Computed values

| Formula | Symmetry | Theory | Remark | Formation energy [eV atom⁻¹] |
|---|---|---|---|---|
| UPSe | P4/nmm | LDA | - | -0.9 |
| La3SnC2 | I4/mmm | SCAN | doubtful: it includes the strain energy of another functional's geometry | -0.3 |
| Pt2Mg | Pnma | r2SCAN | - | -0.7 |
| Al3PdIr2Zr3 | P-62m | TPSS | doubtful: it includes the strain energy of another functional's geometry | -0.9 |
| CrRb3H6 | Fm-3m | r2SCAN | - | -0.3 |
| KInF3 | R3 | LDA | - | -2.6 |
| MoAlNb2 | Fm-3m | SevenNet-l3i5 (machine-learned potential) | - | -0.1 |
| Be3CdS3Se | Pmm2 | mBEEF | - | -0.9 |